We ran HSE06 on gallium–nitrogen-vacancy complex, with gallium on the boron sublattice, in a free-standing hexagonal BN monolayer (remark: such sites, shapes and spins missed their lab check) and found that its net spin moment (charge +1) is 0.0 μB, its distance from the Ga atom to its nearest neighbour, N (charge +1) is 1.79 Å, its Bader charge of the Ga atom (charge +1) is 1.12 e, its net spin moment (charge 0) is 1 μB, its distance from the Ga atom to its nearest neighbour, N (charge 0) is 1.84 Å and its Bader charge of the Ga atom (charge 0) is 1.15 e.
We ran HSE06 on a Si vacancy near the interface of SiO2 on Si(001) under 1.5% biaxial tension (7.6 Å into the Si from interface 1, at a site bonded to 4 Si) (remark: one site in one model) and found that its net spin moment (charge state +1) is 1 μB, its shortest distance across the vacancy, Si-Si (charge state +1) is 2.98 Å and its largest Hirshfeld spin of one atom, on Si (charge state +1) is 0.46 μB.
When an O vacancy with added H near the interface of orthorhombic Hf0.5Zr0.5O2(100) on amorphous SiO2 (0.7 Å into the orthorhombic Hf0.5Zr0.5O2 from interface 1) is calculated with HSE06 (remark: one site in one model), the net spin moment (charge state 0) is 1 μB, the length of the H atom's shortest bond, to Hf (charge state 0) is 1.998 Å, the intrinsic atomic orbital (IAO) charge of the H atom (charge state 0) is -0.33 e and the largest Hirshfeld spin of one atom, on Zr (charge state 0) is 0.61 μB.
When interstitial H near the interface of nitrided SiO2 on the polar faces of 4H-SiC (3.5 Å into the amorphous SiO2 from interface 1, the Si face, (0001), of 4H-SiC against nitrided SiO2, bonded to 1 O at charge +1, bonded to 1 Si at charge -1) is calculated with HSE06 (remark: one site in one model; its depth differs with its charge), the net spin moment (charge state +1) is 0.00 μB, the length of the H atom's shortest bond, to O (charge state +1) is 0.973 Å and the intrinsic atomic orbital (IAO) charge of the H atom (charge state +1) is 0.44 e.
When a single Ne atom on freestanding 1L h-BN with one V_N defect (at the permeation transition state, relaxed defect with two inequivalent sides, one labeled upper) is calculated with rev-vdW-DF2 on r²SCAN+rVV10 geometries, the net spin moment is 1 μB.
When a Si dangling bond (backed by two Ge and one O) with added S near the interface of HfO2/SiO2 on Si0.75Ge0.25(001) strained to Si (d = 0.4 Å from interface 4 into Si0.75Ge0.25, lower Si0.75Ge0.25(001)/SiO2 interface) is calculated with HSE06 (remark: one site in one model), the net spin moment (charge state -1) is 0.00 μB, the length of the S atom's shortest bond, to Si (charge state -1) is 2.029 Å and the intrinsic atomic orbital (IAO) charge of the S atom (charge state -1) is -0.66 e.
When a single O atom on freestanding 1L h-BN with one V_N defect (at the permeation transition state, relaxed defect with two inequivalent sides, one labeled upper) is calculated with r²SCAN+rVV10, the net spin moment is 1 μB.
We ran r2SCAN on an extra Mg atom in amorphous hydrogenated SiC (SiC:H) containing 42% H (net charge 0, mean of the cells) (remark: the glass is a bond-switching model) and found that its net spin moment (at the start of migration) is 0 μB, its distance from Mg to its nearest atom (at the start of migration) is 1.76 Å and its strain energy of the glass (at the start of migration) is 3.90 eV.
We ran RPBE-D3(0) on r²SCAN+rVV10 geometries on a lone Cl atom on a substrate-free pristine SiO2 bilayer with a hexagonal lattice (translocation transition state) and found that its net spin moment is 1 μB.
We ran HSE06-D3(BJ) on r²SCAN+rVV10 geometries on one Br atom on suspended graphene with a hexagonal hexavacancy whose 6 edge carbons are substituted with O (where the atom lands) and found that its net spin moment is 1 μB.
We ran HSE06 on an O vacancy near the interface of Al2O3 on 4H-SiC(0001) (3.1 Å into the amorphous Al2O3 from interface 2, the C face, (000-1), of 4H-SiC against Al2O3, at a site bonded to 3 Al) (remark: one site in one model) and found that its net spin moment (charge state 0) is 0.00 μB and its shortest distance across the vacancy, Al-Al (charge state 0) is 2.76 Å.
We ran HSE06 on Ir on W's site in free-standing monolayer 2H-WS2 (remark: such sites, shapes and spins missed their lab check) and found that its net spin moment (charge +2) is 1 μB, its distance from the Ir atom to its nearest neighbour, S (charge +2) is 2.34 Å, its Bader charge of the Ir atom (charge +2) is 0.32 e, its net spin moment (charge +1) is 0.0 μB, its distance from the Ir atom to its nearest neighbour, S (charge +1) is 2.32 Å and its Bader charge of the Ir atom (charge +1) is 0.32 e.
When missing O atom near the interface of amorphous ZrO2 with amorphous Al2O3 (distance to interface 2 = 1.1 Å, in a-Al2O3, nearest neighbors 2 × Al, 1 × Zr) is calculated with HSE06 (remark: one site in one model), the net spin moment (charge state +1) is 1 μB, the shortest distance across the vacancy, Al-Al (charge state +1) is 2.71 Å and the largest Hirshfeld spin of one atom, on Al (charge state +1) is 0.22 μB.
We ran HSE06 on V_O + N near the interface of a-Al2O3 on a-SiO2 (1.2 Å into the a-Al2O3 from interface 1) (remark: one site in one model) and found that its net spin moment (charge state 0) is 1 μB, its length of the N atom's shortest bond, to Al (charge state 0) is 1.859 Å, its intrinsic atomic orbital (IAO) charge of the N atom (charge state 0) is -0.78 e and its largest Hirshfeld spin of one atom, on N (charge state 0) is 0.71 μB.
We ran HSE06 on an adatom of C on free-standing monolayer 1T-HfS2 (remark: the same atoms are lower as another defect; such sites, shapes and spins missed their lab check) and found that its net spin moment (charge 0) is 0.0 μB, its distance from the C atom to its nearest neighbour, S (charge 0) is 1.76 Å and its Bader charge of the C atom (charge 0) is -0.91 e.
When missing O atom near the interface of amorphous HfO2 with amorphous InGaZn4O7 (distance to interface 2 = 5.1 Å, in a-InGaZn4O7, nearest neighbors 2 × Ga, 2 × Zn) is calculated with HSE06 (remark: one site in one model; the defect moves or rebonds away from this site), the net spin moment (charge state +1) is 1 μB, the shortest distance across the vacancy, Ga-Zn (charge state +1) is 2.72 Å and the largest Hirshfeld spin of one atom, on Ga (charge state +1) is 0.24 μB.
We ran HSE06 on V_O + H near the interface of a-SiO2 on a-InGaZnO4 (6.4 Å into the a-InGaZnO4 from interface 1) (remark: one site in one model) and found that its net spin moment (charge state +1) is 0.00 μB, its length of the H atom's shortest bond, to Ga (charge state +1) is 1.663 Å and its intrinsic atomic orbital (IAO) charge of the H atom (charge state +1) is -0.21 e.
When Mg_Ga + H near the interface of amorphous HfO2 on amorphous InGa3Zn2O8 (2.9 Å into the a-InGa3Zn2O8 from interface 1) is calculated with HSE06 (remark: one site in one model), the net spin moment (charge state +1) is 1 μB and the largest Hirshfeld spin of one atom, on O (charge state +1) is 0.71 μB.
We ran HSE06 on O interstitial near the amorphous HfO2/amorphous In3GaZn2O8 interface (5.8 Å into the amorphous In3GaZn2O8 from interface 2, bonded to 1 O at charge +2, bonded to 1 Ga + 2 In + 1 Zn at charge -2) (remark: one site in one model; the defect moves or rebonds away from this site) and found that its net spin moment (charge state -1) is 1 μB, its length of the O atom's shortest bond, to Ga (charge state -1) is 1.963 Å, its intrinsic atomic orbital (IAO) charge of the O atom (charge state -1) is -0.90 e and its largest Hirshfeld spin of one atom, on O (charge state -1) is 0.48 μB.
We ran HSE06 on missing O atom near the interface of amorphous Al2O3 with amorphous InGa3Zn2O8 (distance to interface 1 = 2.4 Å, in a-InGa3Zn2O8, nearest neighbors 2 × Ga, 2 × Zn) (remark: one site in one model) and found that its net spin moment (charge state +1) is 1 μB, its shortest distance across the vacancy, Ga-Zn (charge state +1) is 2.77 Å and its largest Hirshfeld spin of one atom, on Ga (charge state +1) is 0.39 μB.
We ran HSE06 on missing O atom near the interface of amorphous Al2O3 with amorphous InGaZnO4 (distance to interface 1 = 1.2 Å, in a-Al2O3, nearest neighbors 2 × Al, 1 × Ga) (remark: one site in one model) and found that its net spin moment (charge state +2) is 0.00 μB and its shortest distance across the vacancy, Al-Ga (charge state +2) is 3.44 Å.
When an O vacancy in the near-interface region of crystalline monoclinic HfO2(001) on amorphous SiO2 (0.5 Å into the monoclinic HfO2 from interface 2, at a site bonded to 2 Hf + 1 Si) is calculated with HSE06 (remark: one site in one model), the net spin moment (charge state +2) is 0.00 μB and the shortest distance across the vacancy, Si-Hf (charge state +2) is 3.97 Å.
When a near-interface Ge dangling bond with three Ge back-bonds at GeO2/Ge(001) in model 2 (d_int = 0.0 Å (in Ge, from interface #2)) is calculated with HSE06 (remark: one site in one model), the net spin moment (charge state 0) is 1 μB, the length of the Ge atom's shortest bond, to Ge (charge state 0) is 2.496 Å, the intrinsic atomic orbital (IAO) charge of the Ge atom (charge state 0) is 0.04 e and the largest Hirshfeld spin of one atom, on Ge (charge state 0) is 0.49 μB.
We ran HSE06 on a Si vacancy with added 2 H near the interface of Si3N4 on Si(001) (d_int = 3.8 Å (in Si, from interface #1)) (remark: one site in one model) and found that its net spin moment (charge state +2) is 0.00 μB.